Calculated properties

r2SCAN gives HfRh4Zn2Ga (P4/mmm, No. 123) a G of 89.2 GPa, an elastic modulus of 234 GPa, a Poisson's ratio (μ) of 0.31, a calculated density of 11.6 g cm⁻³, a bulk modulus (K) of 203 GPa and an A^U of 0.17.